Simulation summary

Q: What does HSE06 hybrid DFT give for C_i near the interface of nitrided SiO₂ with polar-face 4H-SiC (0.4 Å into the 4H-SiC from interface 1, the Si face, (0001), of 4H-SiC against nitrided SiO2, bonded to 4 Si at charge +2, bonded to 4 Si at charge -2) (remark: one site in one model; the defect moves or rebonds away from this site; this method missed its lab check)?
A: The defect level (+1/0) above EV of 4H-SiC is 1.33 eV, the ε(+1/0) relative to the conduction band minimum of 4H-SiC, measured downward is 1.80 eV, the Fermi level above the amorphous SiO₂ VBM at which charge states +1 and 0 have equal formation energy is 3.85 eV, the Ec − E(+1/0), amorphous SiO₂ is 3.63 eV, the defect level (0/-1) above EV of 4H-SiC is 2.16 eV and the ε(0/-1) relative to the conduction band minimum of 4H-SiC, measured downward is 0.97 eV.